DFT results

| crystal | space group | system | experiment | theory | remark | result |
|---|---|---|---|---|---|---|
| GaLaO₆Te(101̄1) | No. 149 | - | - | r²SCAN | may be polar | surface energy 1.28 J/m2 |
| AsO₃Y | No. 11 | - | - | r2SCAN+rVV10 | - | magnetic moment 0.00 μB/atom |
| K4Ga3AlO8 | Pca21 | - | - | HSE06 | - | computed least direct gap 5.22 eV |
| Be₄MgS₅ | No. 82 | temperature: 300 | - | Boltzmann equation in r2SCAN+rVV10 | - | mean lattice thermal conductivity at 300 K by the Boltzmann equation in r2SCAN 34.74 W/(m K); lattice thermal conductivity in r2SCAN with dispersion forces at 300 K in the worst direction 33.9 W/(m K); ratio of the best direction's lattice thermal conductivity to the worst's at 300 K by the Boltzmann equation in r2SCAN 1.04; mean width of the phonons, as a share of their frequency, at 300 K by the Boltzmann equation in r2SCAN 0.52 %; share of the lattice thermal conductivity that is tunnelling between modes at 300 K by the Boltzmann equation in r2SCAN 0.58 % |
| La₈Mg | No. 139 | - | - | PBEsol | - | formation energy 0.00 eV/atom |
| ordered PtSe₀.₂₅S₀.₇₅ | No. 3 | - | - | r²SCAN | - | volume 17.9 Å³/atom |
| MgO₄W | No. 12 | - | - | r2SCAN+U | - | electronic permittivity 3.81; lowest optical vibration at Γ -54 cm⁻¹; highest vibration at Γ, with the longitudinal shift 1038 cm⁻¹ |
| BaI₂O₆ | No. 60 | - | BaI2O6 (C2/c): formation enthalpy -997.5 kJ/mol, or -1.149 eV/atom (298 K) | r2SCAN+rVV10 | - | formation energy -1.18 eV/atom |
| Ir₂O₆Y | No. 162 | - | - | r²SCAN | - | magnetic moment 0.00 μB/atom |
| AgBaO₆TaTi | No. 216 | - | - | HSE06, of the electrons alone, at long wavelengths | - | birefringence 0.000; refractive index 2.315 |
| Ge2Nb4O11S | Pc | - | - | r2SCANh | - | computed band gap 1.66 eV |
| Na₂S₃ | No. 8 | - | - | r2SCAN+rVV10 | - | density 2.16 g/cm³; energy above competing phases 29 meV/atom; cohesive energy 3.10 eV/atom |